DFT results

With r²SCAN, we obtain for Ba₂Au₃Zn₄Al (space group P-4m2, No. 115) an absorption cross section per unit volume of a small sphere in water from 400 to 700 nm of 22 μm²/μm³ and an absorption cross section per unit volume of a small sphere in water from 700 to 1350 nm of 4.7 μm²/μm³.
Calculations on Hf₂Rh₃Pt₃ (space group Pmmm, No. 47) with r²SCAN yield an absorption cross section per unit volume of a small sphere in water from 400 to 700 nm of 7.8 μm²/μm³ and an absorption cross section per unit volume of a small sphere in water from 700 to 1350 nm of 5.3 μm²/μm³.
Calculations on BaHfBi2 (space group R-3m) with r²SCAN+rVV10 yield an absorption cross section per unit volume of a small sphere in water from 400 to 700 nm of 15 μm²/μm³ and an absorption cross section per unit volume of a small sphere in water from 700 to 1350 nm of 5.5 μm²/μm³.
Calculations on CaCu₂ (space group C2/m, No. 12) with r²SCAN yield an absorption cross section per unit volume of a small sphere in water from 400 to 700 nm of 27 μm²/μm³ and an absorption cross section per unit volume of a small sphere in water from 700 to 1350 nm of 6.9 μm²/μm³.
With r²SCAN, we obtain for TaPd4Cu3 (space group I4/mmm) an absorption cross section per unit volume of a small sphere in water from 400 to 700 nm of 9.5 μm²/μm³ and an absorption cross section per unit volume of a small sphere in water from 700 to 1350 nm of 3.0 μm²/μm³.
Calculations on Mg4Bi (space group I4/m) with r²SCAN yield an absorption cross section per unit volume of a small sphere in water from 400 to 700 nm of 9.3 μm²/μm³ and an absorption cross section per unit volume of a small sphere in water from 700 to 1350 nm of 2.5 μm²/μm³.
Calculations on CaHfTiPt2 (space group I-4m2) with r²SCAN yield an absorption cross section per unit volume of a small sphere in water from 400 to 700 nm of 20 μm²/μm³ and an absorption cross section per unit volume of a small sphere in water from 700 to 1350 nm of 7.4 μm²/μm³.
Calculations on BaPtGe (space group P213) with r²SCAN yield an absorption cross section per unit volume of a small sphere in water from 400 to 700 nm of 17 μm²/μm³ and an absorption cross section per unit volume of a small sphere in water from 700 to 1350 nm of 6.2 μm²/μm³.
With r²SCAN, we obtain for CaPtGaSn (space group C2/m, No. 12) an absorption cross section per unit volume of a small sphere in water from 400 to 700 nm of 17 μm²/μm³ and an absorption cross section per unit volume of a small sphere in water from 700 to 1350 nm of 6.8 μm²/μm³.
Calculations on HfTa₅Nb₄ (space group P4/mmm, No. 123) with r²SCAN yield an absorption cross section per unit volume of a small sphere in water from 400 to 700 nm of 17 μm²/μm³ and an absorption cross section per unit volume of a small sphere in water from 700 to 1350 nm of 3.7 μm²/μm³.
Calculations on ZrNi₅B₂ (space group Immm, No. 71) with r²SCAN yield an absorption cross section per unit volume of a small sphere in water from 400 to 700 nm of 15 μm²/μm³ and an absorption cross section per unit volume of a small sphere in water from 700 to 1350 nm of 3.7 μm²/μm³.
Calculations on Y₃Ni₂Al₉ (space group Immm, No. 71) with r²SCAN yield an absorption cross section per unit volume of a small sphere in water from 400 to 700 nm of 13 μm²/μm³ and an absorption cross section per unit volume of a small sphere in water from 700 to 1350 nm of 4.7 μm²/μm³.
With r²SCAN, we obtain for LaPd₂P₂ (space group P4/nmm, No. 129) an absorption cross section per unit volume of a small sphere in water from 400 to 700 nm of 17 μm²/μm³ and an absorption cross section per unit volume of a small sphere in water from 700 to 1350 nm of 8.2 μm²/μm³.
With r²SCAN, we obtain for BaPt₄Ga₄ (space group P4₂/nmc, No. 137) an absorption cross section per unit volume of a small sphere in water from 400 to 700 nm of 22 μm²/μm³ and an absorption cross section per unit volume of a small sphere in water from 700 to 1350 nm of 4.3 μm²/μm³.
With r²SCAN+rVV10, we obtain for Au₃TiTe₄ (space group P-43m, No. 215) an absorption cross section per unit volume of a small sphere in water from 400 to 700 nm of 15 μm²/μm³ and an absorption cross section per unit volume of a small sphere in water from 700 to 1350 nm of 3.4 μm²/μm³.
With r²SCAN+rVV10, we obtain for HfNbSe₄ (space group P2/m, No. 10) an absorption cross section per unit volume of a small sphere in water from 400 to 700 nm of 18 μm²/μm³ and an absorption cross section per unit volume of a small sphere in water from 700 to 1350 nm of 6.7 μm²/μm³.
With r²SCAN, we obtain for Zr₂MoGa₂ (space group P4/mbm, No. 127) an absorption cross section per unit volume of a small sphere in water from 400 to 700 nm of 11 μm²/μm³ and an absorption cross section per unit volume of a small sphere in water from 700 to 1350 nm of 7.0 μm²/μm³.
With r²SCAN, we obtain for Sc2Ir5Ge (space group Pbam) an absorption cross section per unit volume of a small sphere in water from 400 to 700 nm of 8.2 μm²/μm³ and an absorption cross section per unit volume of a small sphere in water from 700 to 1350 nm of 4.1 μm²/μm³.
Calculations on Sr₂Pt₂Ga (space group Immm, No. 71) with r²SCAN yield an absorption cross section per unit volume of a small sphere in water from 400 to 700 nm of 25 μm²/μm³ and an absorption cross section per unit volume of a small sphere in water from 700 to 1350 nm of 7.5 μm²/μm³.
Calculations on Pt₃In₂Si (space group Cmcm, No. 63) with r²SCAN yield an absorption cross section per unit volume of a small sphere in water from 400 to 700 nm of 16 μm²/μm³ and an absorption cross section per unit volume of a small sphere in water from 700 to 1350 nm of 6.6 μm²/μm³.
With r²SCAN, we obtain for La₃IrPt₂Sn₃ (space group P-62m, No. 189) an absorption cross section per unit volume of a small sphere in water from 400 to 700 nm of 12 μm²/μm³ and an absorption cross section per unit volume of a small sphere in water from 700 to 1350 nm of 3.1 μm²/μm³.
With r²SCAN, we obtain for AuZn (space group P2/m) an absorption cross section per unit volume of a small sphere in water from 400 to 700 nm of 15 μm²/μm³ and an absorption cross section per unit volume of a small sphere in water from 700 to 1350 nm of 1.4 μm²/μm³.
Calculations on Pd₆Ag₂Au (space group Fmmm, No. 69) with r²SCAN yield an absorption cross section per unit volume of a small sphere in water from 400 to 700 nm of 20 μm²/μm³ and an absorption cross section per unit volume of a small sphere in water from 700 to 1350 nm of 4.2 μm²/μm³.
With r²SCAN, we obtain for Sc₄RuRh₂Sn (space group R-3m, No. 166) an absorption cross section per unit volume of a small sphere in water from 400 to 700 nm of 17 μm²/μm³ and an absorption cross section per unit volume of a small sphere in water from 700 to 1350 nm of 7.4 μm²/μm³.